DFT results

gas-phase reaction WO2Br2 → WO2Br + Br
functional: a collision-limit estimate on PBE0-D3(BJ)
remark: not checked against measurements
log10 of an upper bound on the high-pressure rate constant in s⁻¹ (200 °C): -24.7
log10 of an upper bound on the high-pressure rate constant in s⁻¹ (300 °C): -17.3
log10 of an upper bound on the high-pressure rate constant in s⁻¹ (400 °C): -12.2

gas-phase reaction [Zr(OMe)4]2 → 2 Zr(OMe)4
functional: a collision-limit estimate on PBE0-D3(BJ)
remark: not checked against measurements
log10 of an upper bound on the high-pressure rate constant in s⁻¹ (200 °C): 4.2
log10 of an upper bound on the high-pressure rate constant in s⁻¹ (300 °C): 6.5
log10 of an upper bound on the high-pressure rate constant in s⁻¹ (400 °C): 8.1

gas-phase reaction La(NEt2)3 → La(NEt2)2 + NEt2
functional: a collision-limit estimate on r²SCAN-D4//PBE0-D3(BJ)
remark: not checked against measurements
log10 of an upper bound on the high-pressure rate constant in s⁻¹ (200 °C): -14.0
log10 of an upper bound on the high-pressure rate constant in s⁻¹ (300 °C): -8.0
log10 of an upper bound on the high-pressure rate constant in s⁻¹ (400 °C): -3.8

gas-phase reaction Lu(NH2)3 → Lu(NH2)2 + NH2
functional: a collision-limit estimate on CCSD(T)//PBE0-D3(BJ)
remark: not checked against measurements
log10 of an upper bound on the high-pressure rate constant in s⁻¹ (200 °C): -25.4
log10 of an upper bound on the high-pressure rate constant in s⁻¹ (300 °C): -17.8
log10 of an upper bound on the high-pressure rate constant in s⁻¹ (400 °C): -12.4

gas-phase reaction Cd(OiPr)2 → Cd(OiPr) + OiPr
functional: a collision-limit estimate on ωB97M(2)//PBE0-D3(BJ)
remark: not checked against measurements
log10 of an upper bound on the high-pressure rate constant in s⁻¹ (200 °C): -12.9
log10 of an upper bound on the high-pressure rate constant in s⁻¹ (300 °C): -7.2
log10 of an upper bound on the high-pressure rate constant in s⁻¹ (400 °C): -3.1

the gas-phase reaction SiCl3(OiPr) → SiCl2(OiPr) + Cl
functional: a collision-limit estimate on ωB97M-V//PBE0-D3(BJ)
remark: not checked against measurements
log10 of an upper bound on the high-pressure rate constant in s⁻¹ (200 °C): -35.1
log10 of an upper bound on the high-pressure rate constant in s⁻¹ (300 °C): -25.9
log10 of an upper bound on the high-pressure rate constant in s⁻¹ (400 °C): -19.4

the gas-phase reaction YCl3(NHMe2) → YCl3 + HNMe2
functional: a collision-limit estimate on CCSD(T)//PBE0-D3(BJ)
remark: not checked against measurements
log10 of an upper bound on the high-pressure rate constant in s⁻¹ (200 °C): -0.4
log10 of an upper bound on the high-pressure rate constant in s⁻¹ (300 °C): 2.8
log10 of an upper bound on the high-pressure rate constant in s⁻¹ (400 °C): 5.1

gas-phase reaction Ir(triaz)3 → Ir(triaz)2 + triaz, triaz: 1,3-diisopropyltriazenido
functional: a collision-limit estimate on ωB97M(2)//PBE0-D3(BJ)
remark: not checked against measurements
log10 of an upper bound on the high-pressure rate constant in s⁻¹ (200 °C): -12.7
log10 of an upper bound on the high-pressure rate constant in s⁻¹ (300 °C): -6.5
log10 of an upper bound on the high-pressure rate constant in s⁻¹ (400 °C): -2.2

gas-phase reaction Te(CF3)Cl → TeCl + CF3
functional: a collision-limit estimate on ωB97M-V//PBE0-D3(BJ)
remark: not checked against measurements; spin-orbit coupling is treated only roughly
log10 of an upper bound on the high-pressure rate constant in s⁻¹ (200 °C): -4.2
log10 of an upper bound on the high-pressure rate constant in s⁻¹ (300 °C): -0.4
log10 of an upper bound on the high-pressure rate constant in s⁻¹ (400 °C): 2.3

gas-phase reaction Sn(NMe2)3(OiPr) → Sn(NMe2)2(OiPr) + NMe2
functional: a collision-limit estimate on ωB97M(2)//PBE0-D3(BJ)
remark: not checked against measurements
log10 of an upper bound on the high-pressure rate constant in s⁻¹ (200 °C): -7.0
log10 of an upper bound on the high-pressure rate constant in s⁻¹ (300 °C): -2.2
log10 of an upper bound on the high-pressure rate constant in s⁻¹ (400 °C): 1.1

gas-phase reaction [Ca(OEt)2]2 → 2 Ca(OEt)2
functional: a collision-limit estimate on r²SCAN-D4//PBE0-D3(BJ)
remark: not checked against measurements
log10 of an upper bound on the high-pressure rate constant in s⁻¹ (200 °C): -5.3
log10 of an upper bound on the high-pressure rate constant in s⁻¹ (300 °C): -0.6
log10 of an upper bound on the high-pressure rate constant in s⁻¹ (400 °C): 2.6

the gas-phase reaction CoCp(CO)(NCMe) → CoCp(NCMe) + CO, NCMe: acetonitrile
functional: a collision-limit estimate on r²SCAN-D4//PBE0-D3(BJ)
remark: not checked against measurements; a ground state's spin is unsure
log10 of an upper bound on the high-pressure rate constant in s⁻¹ (200 °C): -0.1
log10 of an upper bound on the high-pressure rate constant in s⁻¹ (300 °C): 3.1
log10 of an upper bound on the high-pressure rate constant in s⁻¹ (400 °C): 5.4

gas-phase reaction TiCp2(OMe)2 → TiCp2(OMe) + OMe
functional: a collision-limit estimate on ωB97M-V//PBE0-D3(BJ)
remark: not checked against measurements; unsure, as CCSD(T) disagrees
log10 of an upper bound on the high-pressure rate constant in s⁻¹ (200 °C): -8.7
log10 of an upper bound on the high-pressure rate constant in s⁻¹ (300 °C): -3.8
log10 of an upper bound on the high-pressure rate constant in s⁻¹ (400 °C): -0.3

the gas-phase reaction ZnF(OH) → ZnF + OH
functional: a collision-limit estimate on CCSD(T)//PBE0-D3(BJ)
remark: not checked against measurements
log10 of an upper bound on the high-pressure rate constant in s⁻¹ (200 °C): -28.4
log10 of an upper bound on the high-pressure rate constant in s⁻¹ (300 °C): -20.4
log10 of an upper bound on the high-pressure rate constant in s⁻¹ (400 °C): -14.8

gas-phase reaction [Sr(OMe)2]2 → 2 Sr(OMe)2
functional: a collision-limit estimate on ωB97M(2)//PBE0-D3(BJ)
remark: not checked against measurements
log10 of an upper bound on the high-pressure rate constant in s⁻¹ (200 °C): -6.7
log10 of an upper bound on the high-pressure rate constant in s⁻¹ (300 °C): -2.1
log10 of an upper bound on the high-pressure rate constant in s⁻¹ (400 °C): 1.2

gas-phase reaction GeCl3(OMe) → GeCl2(OMe) + Cl
functional: a collision-limit estimate on ωB97M(2)//PBE0-D3(BJ)
remark: not checked against measurements
log10 of an upper bound on the high-pressure rate constant in s⁻¹ (200 °C): -24.8
log10 of an upper bound on the high-pressure rate constant in s⁻¹ (300 °C): -17.4
log10 of an upper bound on the high-pressure rate constant in s⁻¹ (400 °C): -12.3